Simulation summary

crystal, symmetry, functional, heat of formation [eV/atom]
Ca1 In1 N1, P4/nmm, PET-OMat-S (machine-learned potential), -0.56